Simulation summary

Ti2VC3 (P-3m1); r2SCAN meta-GGA; formation energy -0.84 eV per atom
chalcopyrite BeSnAs2; HSE06+D3; formation energy -0.23 eV per atom
CuMg2GaSe4 (I-42m); r2SCAN meta-GGA; formation energy -0.99 eV per atom
ZnIn2SnN4 (I-42m); r2SCAN meta-GGA; formation energy -0.07 eV per atom
Tl4SnS4 (P21/c); HSE06 hybrid DFT; formation energy -0.45 eV per atom
VSbO5 (C2/c); r2SCAN+U; formation energy -1.94 eV per atom
hexagonal GaTe; r2SCAN+rVV10; formation energy -0.41 eV per atom [measured: GaTe (C2/m): formation enthalpy = -78.8 kJ/mol (298 K, calorimetry)]
antiperovskite Sr3PbO (Pm-3m); r2SCAN meta-GGA; formation energy -1.67 eV per atom
TiTaSe4 (P2/m); r2SCAN+D4; formation energy -1.12 eV per atom
KPO2F2 (Pnma); r2SCAN meta-GGA; formation energy -2.71 eV per atom
CsAs2Te4 (P1); r2SCAN+rVV10; formation energy -0.29 eV per atom
AgInS2 (P-4m2); r2SCAN+rVV10; formation energy -0.54 eV per atom